formula & space group & system & functional & remark & result & experiment \\
\hline
TiRuRhZn & P4mm & - & r²SCAN+SOC & - & DOS near EF (about ±0.2 eV) 0.490 states/eV per atom; average band velocity magnitude at EF 4.175 10⁵ m/s & - \\
Ba₅Rh₂Au & Fmmm, #69 & neutral rhodium vacancy (V_Rh) (site 2 of 2), 32 atoms per supercell & HSE12 & - & DOS near EF (about ±0.4 eV) 0.523 states/eV per atom & - \\
C54-TiSi₂ & - & substitutional rhodium impurity at the titanium site (Rh_Ti), 1 of 12 replaced & HSE06 hybrid DFT & - & substitution energy E_sub 0.41 eV & - \\
ordered Ta₀.₂₅Nb₀.₇₅C & Pm3̄m, #221 & neutral carbon vacancy (V_C) (next to 6 Nb), 32-atom host supercell, chemical potentials taken from the elemental phases & r2SCAN meta-GGA & doubtful & formation energy 0.37 eV & - \\
ordered Zr₀.₅Ti₂.₅Sn & Pmm2, #25 & - & r2SCAN meta-GGA & - & mass per unit volume 6.291 g/cm^3; mean nearest-neighbour distance 2.863 Å; lattice parameter a 4.801 Å; b-axis length 5.805 Å; cell parameter along the c axis 5.380 Å; average distance from Ti to its 12 nearest neighbors 2.982 Å & - \\
fcc Ir & Fm3̄m, #225 & (311) surface, t_film = 10.4 Å & r²SCAN+SOC & - & DOS near EF (about ±0.2 eV) 1.055 states/eV per atom & - \\
Ti₂Sn & Pnma, #62 & (001) surface, t_film = 12.8 Å & r2SCAN meta-GGA & - & workfunction 3.42 eV & - \\
Sr₃CuSn₃ & P1̄, #2 & neutral interstitial hydrogen atom (Hᵢ), 28-atom host supercell, chemical potentials taken from the elemental phases & r2SCAN meta-GGA & - & formation energy 0.04 eV & - \\
CdHgZnSe3 & Cm & (010) surface, 10.5 Å film & DFT (PBEsol) & - & ionization energy 5.50 eV & - \\
NiSb₂ & Pa3̄, #205 & (001) surface, t_film = 6.2 Å & r2SCAN meta-GGA & - & workfunction 4.50 eV & - \\
CsRbTlSb & Imm2, #44 & (100) surface, t_film = 6.9 Å & DFT (PBEsol) & - & ionization energy 2.18 eV & - \\
Hf₄VN₄ & I4/m, #87 & (100) surface, t_film = 3.4 Å & HSE06 hybrid DFT & - & DOS near EF (about ±0.2 eV) 0.267 states/eV per atom; spin polarisation near the Fermi level 8.24 %; max. atomic spin moment ms 2.018 μ_B & - \\
Ti₃Pb & Cmcm, #63 & - & PET-MAD-S 1.6 (machine-learned potential) & - & average volume per atom 18.7 Å³ per atom & - \\
Cu₄Al₃ & R3, #146 & - & r2SCAN meta-GGA & - & theoretical energy band gap 0.00 eV & Cu4Al3 (monoclinic): band gap 0 eV (metallic, no gap) \\
Ni₃AgIn₂ & P6̄m2, #187 & - & OFR2 & - & DOS near EF (about ±0.4 eV) 0.751 states/eV per atom & - \\
Sc₄Sb₃Te & Cmmm, #65 & substitutional hafnium impurity at the scandium site (Hf_Sc) (next to 5 Sb and 1 Te), 1 of 16 replaced & GAM & doubtful: it includes the strain energy of another functional's geometry & substitution energy E_sub 1.41 eV & - \\
Y₂Pd₆B & Fm3̄m, #225 & neutral yttrium vacancy (V_Y), 36 atoms per supercell & DFT (PBEsol) & - & DOS near EF (about ±0.4 eV) 0.390 states/eV per atom & - \\
GdVO₄ & I4₁/amd, #141 & (100) surface, t_film = 7.2 Å & HSE06 hybrid DFT & - & net spin moment 1.17 μ_B/atom & - \\
La3RhAg2In3 & P-62m & (10-10) surface, 6.5 Å film & HSE06 hybrid DFT & doubtful & DOS near EF (about ±0.2 eV) 0.658 states/eV per atom & - \\
LaPdAuAg & R3m, #160 & - & PET-OMat-S (machine-learned potential) & - & isotropic shear modulus μ (Hill approximation) 21.76 GPa; Young's modulus E in the Hill approximation 59.44 GPa; second-order elastic constant C11 117.0 GPa; second-order elastic constant C12 67.66 GPa; second-order elastic constant C13 54.27 GPa; second-order elastic constant C33 89.32 GPa & - \\
Zr₂Ti₂NbN₅ & R3m, #160 & neutral niobium antisite on the zirconium site (Nb_Zr) (site 1 of 2), 40-atom host supercell, chemical potentials taken from the elemental phases & HSE06 hybrid DFT & doubtful: it includes the strain energy of another functional's geometry & formation energy 1.25 eV & - \\
CuAu-ordered CuInS₂ & - & substitutional ruthenium impurity at the indium site (Ru_In), 1 of 8 replaced & optB86b-vdW & doubtful: it includes the strain energy of another functional's geometry & substitution energy E_sub 2.18 eV & - \\
Co4NiCu2 & R3m & (11-20) surface, 3.7 Å film & r2SCAN meta-GGA & - & mean nearest-neighbour distance 2.335 Å; separation of the film's two opposite outermost atomic planes 2.437 Å; minimum nearest-neighbour distance 2.198 Å & - \\
LaInO₃ & P6₃/mmc, #194 & (112̄0) surface, t_film = 7.6 Å & TM & doubtful: it includes the strain energy of another functional's geometry & E_surf 1.04 J/m^2 & - \\
MgPt₂ & I4₁/amd, #141 & - & DFT (PBEsol) & - & DOS near EF (about ±0.4 eV) 0.479 states/eV per atom & - \\
Ag₃Br₂Cl₂ & P1̄, #2 & - & BEEF-vdW & - & DOS near EF (about ±0.4 eV) 0.433 states/eV per atom & - \\
CaZn₃Ga & I4mm, #107 & (100) surface, t_film = 6.3 Å & HSE06 hybrid DFT & doubtful: it includes the strain energy of another functional's geometry & E_surf 0.98 J/m^2 & - \\
Co4PdNi & P-6m2 & (11-20) surface, 5.1 Å film & WC & doubtful & spin polarisation near the Fermi level -78.43 % & - \\
Ag₂Cu₃ & P4₂/m, #84 & substitutional cadmium impurity at the copper site (Cd_Cu) (next to 6 Ag and 6 Cu), 1 of 18 replaced & DFT (PBEsol) & - & substitution energy E_sub -0.07 eV & - \\
Zr₃Au₂Al & Fd3̄m, #227 & substitutional copper impurity at the gold site (Cu_Au), 1 of 8 replaced & r²SCANh & - & theoretical HOMO-LUMO energy gap ΔEHL 0.030 eV & - \\
Sr₂Pt₃Sn & R3̄m, #166 & - & HSE03 & - & DOS near EF (about ±0.4 eV) 0.385 states/eV per atom & - \\
PtZn₃ & Pm3̄m, #221 & substitutional manganese impurity at the platinum site (Mn_Pt), 1 of 8 replaced & DFT (PBEsol) & - & substitution energy E_sub 1.50 eV & - \\